First-principles data

The (110) surface plane of olivine-type Na$_2$ZnCl$_4$ (terminated by 2 Cl, with ZnCl beneath) was studied in r2SCAN, where its surface energy per unit area equals 0.3 J m⁻².